First-principles data

Compound  Symmetry  Case  Functional  Remark  Result  observed
V7Ru5  Cmmm  (010) surface plane, film 6.3 angstroms in thickness  HSE  doubtful: it includes the strain energy of another functional's geometry  γ_surf 2.74 J/m2  -
WCo3Al2  P4/mmm  -  HSE  doubtful: it includes the strain energy of another functional's geometry  formation energy -0.14 eV per atom  -
TiNbRu3Al  Amm2  (010) surface plane, film 8.6 angstroms in thickness  rMS-RPBEl  -  WF 4.45 eV  -
ramsdellite-type TiO2  -  P substitutional on O (site 1 of 2), 1-in-16 replacement  DD-RSH-CAM  -  net spin magnetic moment per cell 1 Bohr magnetons; maximum site-projected spin moment 0.386 Bohr magnetons  -
Ti2InN  P6_3/mmc  Pd substitutional on Ti, 1-in-16 replacement  r²SCAN  -  lattice parameter a 3.089 angstrom; c-axis length 14.00 angstrom; mean dopant–neighbour distance over the 3 closest atoms 2.558 angstrom; relative change in volume per atom 1.137 %  -
Ru4Pd4Sb3As  P-43m  -  PET-OMAD-S (machine-learned potential)  -  aggregate shear-wave velocity V_S 2.322 km/s; Debye characteristic temperature from elastic data 299.4 K  -
Ga8Sn  I4/mmm  (100) surface plane, film 8.7 angstroms in thickness  r²SCAN  -  WF 4.32 eV  -
SrAg3Ga2  P-1  neutral Ga on the Sr site, supercell size: 24 atoms, reference: pure elements  HSE  doubtful: it includes the strain energy of another functional's geometry  E_form 2.37 eV  -
WSTe  -  sheet  HISS  -  EA 3.70 eV  -
Cu2In2S3Te  C2  Zn substitutional on Cu, 1-in-8 replacement  PBEsol+D3  -  calculated energy gap between occupied and unoccupied states 0.000 eV  -
Ba2CN2I2  C2/m  (010) surface, 4.7 Å film  r²SCAN  -  γ_surf 0.25 J/m2  -
Nb2Mo3N5  P-6m2  neutral Mo monovacancy (site 1 of 2), supercell size: 40 atoms, reference: pure elements  r²SCAN  -  E_form -0.17 eV  -
Al2Te5  C2/m  two-dimensional crystal, 1 layer thick  HSE06+D3  -  IP 5.32 eV  -
Cu2FeAlO4  P-3m1  (11-20) surface plane, film 5.6 angstroms in thickness  r²SCAN  -  IP 4.86 eV  -
tetragonal YNbO4  I41/a  Te substituting for Nb, 25% Te  r2SCAN+rVV10  doubtful: a reported test of magnetic order or of stability may not show what is said of it  calculated maximum bandgap in the neighbourhood of the Fermi energy 1.911 eV; calculated energy gap between occupied and unoccupied states 0.610 eV  undoped YNbO4 (C2/c): optical gap = 4.3 eV (luminescence excitation spectrum)
RbSb  P2_12_12_1  (001) surface plane, film 12.7 angstroms in thickness  PET-OMAD-S (machine-learned potential)  -  γ_surf 0.15 J/m2  -